{"compound": "SiHN(CH3)2* → N(CH3)2* + SiH* on the Si-terminated C49-TiSi2(021) surface (a < c < b)", "method": "RPBE//rev-vdW-DF2", "remark": "not checked against measurements", "energy change of the surface reaction, each species adsorbed on its own [eV]": -0.28}
{"compound": "gaseous N2F2⁺", "system": "doublet, cation of: difluorodiazene", "method": "ωB97X-D3(BJ)", "net charge on each F atom from Hirshfeld population analysis [e]": 0.20, "net charge on each N atom from Hirshfeld population analysis [e]": 0.30, "integrated spin density on each F atom (Hirshfeld partitioning)": 0.11, "integrated spin density on each N atom (Hirshfeld partitioning)": 0.39}
{"compound": "amorphous InGaZnO4", "system": "O atom (bonded to 1 Ga and 2 Zn; 3.88 Å from the defect) at an O vacancy holding two H (charge 0; as two H on metals; the missing O was bonded to 2 In and 1 Zn; nearest metals In at 2.0 Å, In at 2.4 Å, Zn at 3.2 Å, Ga at 3.3 Å and Ga at 3.6 Å)", "method": "r2SCAN meta-GGA", "remark": "not checked against measurements; a learned potential made the glass; with the core hole its sign may differ", "initial-state contribution to the O 1s binding energy shift from the average over O atoms in the defect-free film [eV]": 0.40, "O 1s binding energy shift without final-state effects, relative to the same atom in the absence of the defect [eV]": 0.16}
{"compound": "Si3Ge (P-4m2) with P on 12.5% of the Ge sites (1.5×10²¹ cm⁻³)", "system": "ordered alloy, periodic array of neutral dopants, at the undoped r2SCAN lattice, no spin-orbit coupling", "method": "HSE06 on r²SCAN geometries", "remark": "not checked against measurements", "doped-to-undoped band velocity ratio at the Fermi surface, corrected for supercell band folding": 1, "spectral weight of the band crossing EF after unfolding [%]": 95, "site-projected band weight on P (Fermi surface) [%]": 7.7, "projected weight of the undoped band on the atom to be replaced, at the Fermi surface [%]": 4.4}
{"compound": "peroxide center from intrinsic hole trapping (q = +2) in amorphous indium-gallium-zinc oxide with a metal atom ratio of 2:3:1", "system": "on atoms within a few Å of an O site at the VBM, initially bonded to Ga (1.90 Å), Zn (1.96 Å) and In (2.09 Å)", "method": "r2SCAN meta-GGA", "remark": "a learned potential made the glass; not checked against measurements, and a related check on crystals missed; a single hole may be bound too weakly; one site in one model", "Ec − ε(2+/1+) [eV]": 1.45, "ε(2+/1+) − Ev [eV]": 0.24}
{"compound": "4H-SiC(0001) with bilayer-height steps and H termination away from the reaction site", "system": "reaction SiH3* + H* → SiH2* + H2(g) (elimination from an adsorbed fragment; the group's H leaves with the other site's H, and its Si atom bonds to that site) at two neighbouring atoms of a step's edge (C-SiH3 and C-H), surface cell area 2.62 nm²", "method": "r²SCAN+rVV10", "remark": "not checked against measurements", "energy of reaction to the separated products [eV]": 2.44, "energy of reaction to the adsorbed products (desorption not included) [eV]": 2.39, "energy of desorption of the gaseous product [eV]": 0.05}
{"compound": "non-crystalline Al2O3 with 7.2 surface OH groups per square nanometer", "system": "reaction OH* + EtOH → OEt* + H2O (EtOH = ethanol), 1.11 nm² surface unit cell", "method": "optB88-vdW//r²SCAN+rVV10", "remark": "not checked against measurements; one patch of a glass that a learned potential made; the slab has a lower form", "energy of the adsorbed products relative to the separated reactants [eV]": -0.59, "overall reaction energy, separated reactants to separated products [eV]": -0.12, "energy required to desorb the gaseous product [eV]": 0.46}
{"compound": "CaF2(111)", "system": "reaction CaBr* + F* → Ca vacancy + CaFBr(g) at a top Ca atom (originally bonded to 7 F), 1.52 nm² cell", "method": "rev-vdW-DF2//r²SCAN+rVV10", "remark": "not checked against measurements", "energy change on desorption of the etch product [eV]": 5.81}
{"compound": "V_O in an W(110)/a-Al2O3/W(110) stack with 6.2 extra O atoms per nm²", "system": "amorphous Al2O3 region, 7.5 Å away from the last atomic plane of the electrode at interface 1, bonded to 3×Al, 8.8×10¹³ cm⁻²", "method": "r2SCAN meta-GGA", "remark": "one site in one model; unstable Bader basins", "number of electrons the electrode gains from the defect, from Bader analysis": 0.95}
{"compound": "β-Si3N4(0001) with a NH2 coverage of 6.0 nm⁻² and a NH coverage of 6.0 nm⁻²", "system": "etch step (*N)2(*NH)Si(NH2) + HCl(g) → (*N)2(*NH)SiCl + NH3(g) (HCl replacing NH2), surface unit cell of 1.50 nm²", "method": "r²SCAN+rVV10", "remark": "the saddle covers only a later part of the step", "interatomic Si-Cl distance in the activated complex (bond made by the reaction) [angstrom]": 2.31, "interatomic N-H distance in the activated complex (bond made by the reaction) [angstrom]": 1.01, "Cl-H separation at the saddle point (bond broken in the reaction) [angstrom]": 2.69, "Si-N separation at the saddle point (bond broken in the reaction) [angstrom]": 2.70, "lower bound on the imaginary frequency of the first-order saddle point [cm^-1]": 212}
{"compound": "Li atom inserted into amorphous Zr2Al2O7", "system": "total charge +1, sample mean over the set of cells", "method": "r2SCAN meta-GGA", "remark": "a learned potential made the glass", "Bader charge of Li at the start of migration [e]": 0.89, "net spin moment at the initial site of the migration path [μ_B]": 0, "shortest interatomic distance to Li in the initial state of migration [angstrom]": 1.89, "strain energy of the amorphous host at the initial state of the hop [eV]": 0.74}
{"compound": "reactant complex of the gas-phase abstraction MoO2(acac)2 + H → MoO2(CH3C(O)CHC(CH2)O)(acac) + H2", "system": "doublet; acac: acetylacetonate", "method": "ωB97X-D3(BJ)", "entropy relative to the separated reactants at 298 K and 1 bar [J/(mol K)]": -61.4, "total Hirshfeld charge of the reactant 1 fragment [e]": -0.02, "integrated spin density on the atoms of reactant 1": 0.04}